Calculated properties

Compound  Symmetry  Theory  Result
AgCu2Sn  P-6m2, no. 187  PET-OMAD-S (machine-learned potential)  lowest optical phonon at the zone centre (negative if imaginary) 96.25 cm⁻¹
SrCaH4  Pmc21, no. 26  PBEsol  lowest optical phonon at the zone centre (negative if imaginary) 95.28 cm⁻¹; mean electronic relative permittivity 4.532; long-wavelength refractive index (mean over directions) 2.129
Sr2HfTiO6  I4/m, no. 87  MACE-MPA-0 (machine-learned potential)  lowest optical phonon at the zone centre (negative if imaginary) -39.96 cm⁻¹
iron palladium  P63/mmc, no. 194  PBEsol  lowest optical phonon at the zone centre (negative if imaginary) 71.91 cm⁻¹
In3Ga2P3As2  Imm2, no. 44  SevenNet-0 (machine-learned potential)  lowest optical phonon at the zone centre (negative if imaginary) 46.03 cm⁻¹
ScInAlN3  P3m1, no. 156  SevenNet-0+D3(BJ) (machine-learned potential)  lowest optical phonon at the zone centre (negative if imaginary) 129.6 cm⁻¹
Fe2PtNi  C2/m, no. 12  PET-OMat-S (machine-learned potential)  lowest optical phonon at the zone centre (negative if imaginary) 115.3 cm⁻¹
Pt3In5Ga  I-4m2, no. 119  PET-OMat-S (machine-learned potential)  lowest optical phonon at the zone centre (negative if imaginary) 46.89 cm⁻¹